Calculated properties

r²SCAN gives LaGaTeO6 (P-31c) a mean on-site force constant Φ_ii of La of 151 N/m, a mean on-site force constant Φ_ii of Ga of 285 N/m, a mean on-site force constant Φ_ii of Te of 765 N/m and a mean on-site force constant Φ_ii of O of 225 N/m.

r²SCAN predicts that Ni2GaSe2S (Cc) has a mean on-site force constant Φ_ii of Ni of 109 N/m, a mean on-site force constant Φ_ii of Ga of 156 N/m, a mean on-site force constant Φ_ii of Se of 147 N/m and a mean on-site force constant Φ_ii of S of 173 N/m.

r²SCAN predicts that BaMo3Se3 (P63/m) has a mean on-site force constant Φ_ii of Ba of 47 N/m, a mean on-site force constant Φ_ii of Mo of 272 N/m and a mean on-site force constant Φ_ii of Se of 100 N/m.

r²SCAN predicts that AgZnF3 (R-3) has a mean on-site force constant Φ_ii of Ag of 53 N/m, a mean on-site force constant Φ_ii of Zn of 177 N/m and a mean on-site force constant Φ_ii of F of 90 N/m.

r2SCAN+rVV10 gives K2Sc2SnS6 (C2/m) a mean on-site force constant Φ_ii of K of 37 N/m, a mean on-site force constant Φ_ii of Sc of 132 N/m, a mean on-site force constant Φ_ii of Sn of 170 N/m and a mean on-site force constant Φ_ii of S of 112 N/m.

r2SCAN+rVV10 predicts that Ba3PtS2 (Immm) has a mean on-site force constant Φ_ii of Ba of 67 N/m, a mean on-site force constant Φ_ii of Pt of 43 N/m and a mean on-site force constant Φ_ii of S of 62 N/m.

r²SCAN predicts that Ca4P2O (I4/mmm) has a mean on-site force constant Φ_ii of Ca of 98 N/m, a mean on-site force constant Φ_ii of P of 82 N/m and a mean on-site force constant Φ_ii of O of 147 N/m.

r2SCAN+rVV10 predicts that AgCd2InS4 (Cm) has a mean on-site force constant Φ_ii of Ag of 51 N/m, a mean on-site force constant Φ_ii of Cd of 100 N/m, a mean on-site force constant Φ_ii of In of 151 N/m and a mean on-site force constant Φ_ii of S of 128 N/m.

r²SCAN gives BaPdSi (P213) a mean on-site force constant Φ_ii of Ba of 61 N/m, a mean on-site force constant Φ_ii of Pd of 119 N/m and a mean on-site force constant Φ_ii of Si of 122 N/m.

r²SCAN predicts that Ba3CaRhO6 (R-3c) has a mean on-site force constant Φ_ii of Ba of 102 N/m, a mean on-site force constant Φ_ii of Ca of 155 N/m, a mean on-site force constant Φ_ii of Rh of 468 N/m and a mean on-site force constant Φ_ii of O of 127 N/m.

r2SCAN+U gives BaLaBiNiO6 (P1) a mean on-site force constant Φ_ii of Ba of 125 N/m, a mean on-site force constant Φ_ii of La of 152 N/m, a mean on-site force constant Φ_ii of Bi of 474 N/m, a mean on-site force constant Φ_ii of Ni of 158 N/m and a mean on-site force constant Φ_ii of O of 141 N/m.

r2SCAN+rVV10 predicts that CuAlCr4Te8 (F-43m) has a mean on-site force constant Φ_ii of Cu of 62 N/m, a mean on-site force constant Φ_ii of Al of 128 N/m, a mean on-site force constant Φ_ii of Cr of 143 N/m and a mean on-site force constant Φ_ii of Te of 120 N/m.

r²SCAN gives YMgInS4 (Imma) a mean on-site force constant Φ_ii of Y of 149 N/m, a mean on-site force constant Φ_ii of Mg of 69 N/m, a mean on-site force constant Φ_ii of In of 143 N/m and a mean on-site force constant Φ_ii of S of 114 N/m.

r²SCAN predicts that Nd(ClO4)3 (P63/m) has a mean on-site force constant Φ_ii of Nd of 182 N/m, a mean on-site force constant Φ_ii of Cl of 1348 N/m and a mean on-site force constant Φ_ii of O of 359 N/m.

r²SCAN predicts that HgZn2O3 (Fdd2) has a mean on-site force constant Φ_ii of Hg of 103 N/m, a mean on-site force constant Φ_ii of Zn of 161 N/m and a mean on-site force constant Φ_ii of O of 169 N/m.

r²SCAN predicts that PrLuO3 (Pnma) has a mean on-site force constant Φ_ii of Pr of 201 N/m, a mean on-site force constant Φ_ii of Lu of 263 N/m and a mean on-site force constant Φ_ii of O of 156 N/m.